DFT results

rev-vdW-DF2 predicts that MoH2Cp2 adsorbed on Si-terminated tetragonal MoSi2(112) precovered with 7.3 H per nm² (1.65 nm² cell) (remark: the surface itself rearranges) has a shortest Mo–Si bond length between adsorbate and surface of 2.96 Å, a shortest H–Si bond length between adsorbate and surface of 1.89 Å, a d_max(Mo-C) within the adsorbate of 2.36 Å, a length of the longest C-C bond within the adsorbed species of 1.44 Å and a d_max(Mo-H) within the adsorbate of 1.75 Å.